Calculated properties

| Compound | Space group | lab value | Theory | Result |
|---|---|---|---|---|
| monoclinic Sb₂Se₃ | P2₁/c | Sb2Se3 (orthorhombic, Pnma): band gap = 1.2 eV | r2SCAN + spin-orbit coupling | bandgap (r2SCAN, SOC included) 1.10 eV |
| Zn3In | Cmcm | - | r2SCAN | average Bader charge of Zn -0.07 e; average Bader charge of In 0.22 e |
| orthorhombic Ti₂AlB₂ | Cmmm | - | r2SCAN | absolute value of eQV_zz/h at the aluminum nucleus 2.02 MHz; highest Al NQR frequency 0.537 MHz; principal EFG component V_zz at the B site 0.44 ×10²¹ V/m²; electric field gradient asymmetry η at the boron nucleus 0.16; absolute value of eQV_zz/h at the boron nucleus 0.433 MHz; highest B NQR frequency 0.217 MHz |
| rhombohedral Pt₂Cu₃ | R3̄m | - | r2SCAN | R(450 nm) 58 %; R(550 nm) 67 %; R(633 nm) 73 %; R(650 nm) 73 % |
| orthorhombic Ca₃WO₅Cl₂ | Pnma | - | r2SCAN | mean Bader atomic volume of calcium 12.4 Å³; mean Bader atomic volume of tungsten 9.9 Å³; mean Bader atomic volume of oxygen 15.4 Å³; mean Bader atomic volume of chlorine 29.8 Å³ |
| CrIr | Pnma | - | r2SCAN | magnetic moment per atom 0.0 Bohr magnetons per atom |
| rhombohedral Ca₂Ni₆GeC | R3̄m | - | r2SCAN | elastic tensor component C11 198 GPa; elastic tensor component C12 84.0 GPa; elastic tensor component C13 107 GPa; elastic tensor component C33 199 GPa; elastic tensor component C44 68.1 GPa; elastic tensor component C14 -15.0 GPa |
| CaAu3Ga2 | P63/mmc | - | r2SCAN | minimum Au–Ga interatomic distance 2.59 angstrom; minimum Ca–Au interatomic distance 3.18 angstrom |